{"formula": "TiNbVW", "sg": "F-43m", "case": "-1.5% biaxial strain in the (001) plane", "xc": "DFT-r2SCAN", "remark": "without LO-TO splitting", "highest-frequency Γ mode without LO–TO splitting [cm⁻¹]": 246}